DFT results

Task: estimate the DFT (PBE) result for tetragonal Bi1 Cu1 O1 Se1 (P4/nmm) (at 16 GPa).
Answer: lowest zone-center optical phonon frequency (negative if imaginary) 71.58 1/cm